monoclinic Fe₂Co₂Ni₃Pd₃ in #7, 2:2 superlattice
functional: r2SCAN meta-GGA
magnetic moment: 1.29 μB per atom

cubic HfCo₄Zn in #216
functional: HSE03
remark: doubtful
magnetic moment: 1.08 μB per atom